DFT results

Y2O3 in Pbca by GW (G0W0@PBE) -> calculated energy gap 5.76 eV; vs expt.: Y2O3 (Ia-3): band gap 5.6 eV (approximate)
NbP$_{6}$O$_{12}$ in R$\bar{3}$, (0001) in-plane biaxial strain of -1.2% by r2SCAN+D3(BJ) -> electronic DOS in a window of about ±0.4 eV centered on the Fermi energy 0.269 states/eV per atom, strain-induced change in total energy 1.045 meV atom⁻¹, mean in-plane stress (negative in compression) -0.576 GPa